HISS predicts that In on the Sn site (In_{Sn}) in U2Ir2Sn intermetallic (space group P4/mbm) (25% In-doped) has a density of electronic states g(E) within roughly 0.4 eV on either side of the Fermi level of 0.435 states/eV per atom, a spin polarization near the Fermi level of 12.05 % and a maximum site-projected spin moment of 1.922 μ_B. DFT (PBEsol) predicts that W2MoN3 (tungsten molybdenum nitride) (space group P-6m2) has a density of electronic states g(E) within roughly 0.4 eV on either side of the Fermi level of 0.524 states/eV per atom. HSE12s predicts that stannite Cu2CdSnSe4 (space group I-42m) has a calculated gap between the highest occupied and lowest unoccupied levels of 0.820 eV. DFT (PBEsol) predicts that Rh2Au3Zn4 intermetallic (space group P-3m1) has a stiffness matrix element C33 of 236.5 GPa, a stiffness matrix element C44 of 52.76 GPa, a ν_H of 0.359, a polycrystalline longitudinal elastic wave velocity v_l of 4.223 km/s, a speed of sound (shear waves, polycrystal) of 1.980 km/s and an elastic Debye temperature θ_D of 272.2 K. r2SCAN meta-GGA predicts that In substituting for Ge in SnGe4SiN8 (space group I-4) (1 in 8) has a substitutional energy of 1.83 eV. HSE06 hybrid DFT predicts that Cr on the Co site (Cr_{Co}) in L12-ordered CoPt3 (1 out of 8) has a density of electronic states g(E) within roughly 0.4 eV on either side of the Fermi level of 0.592 states/eV per atom, a spin polarization near the Fermi level of 2.32 % and a maximum site-projected spin moment of 3.409 μ_B. DFT-LDA gives the (1 1 0) face of TiV2Ru intermetallic (space group F-43m) (8.5 Å thin film) (remark: doubtful: it includes the strain energy of another functional's geometry) a surface energy of 2.95 J m-2. BLYP predicts that a neutral vacant Bi site (Va_{Bi}) (site 2 of 2) in Sc4AsBi3 (space group Cmmm) (simulation box of 32 atoms) has a density of electronic states g(E) within roughly 0.4 eV on either side of the Fermi level of 0.349 states/eV per atom.